Computed values

Q: What does r²SCAN give for the LaPd5(11-22) surface (P6/mmm)?
A: The surface energy is 1.51 J/m².